Simulation summary

theta-Al2O3, complex formed by a Hf-on-Al substitution and a Hf-on-Al substitution by PBE0 (remark: the host may rearrange around Hf_Al–Hf_Al(-2)) -> E_bind for (Hf_Al-Hf_Al)^{2-} from Hf_Al^{-} + Hf_Al^{-} (positive = bound) 0.74 eV
Nb0.25Ta0.75B2 in P6/mmm, random alloy by r2SCAN meta-GGA -> mean nearest-neighbor Nb–B bond distance 2.44 Å, mean nearest-neighbor Ta–B bond distance 2.43 Å
F3 Fe1 K2 O4 S1 (100) in #60, K termination above F, from the bulk band edges by HSE06 hybrid DFT -> valence band maximum below the vacuum level 7.0 eV
Cu3 Ni1 (10-11) in #166, Cu termination above Ni by r2SCAN meta-GGA -> WF 4.6 eV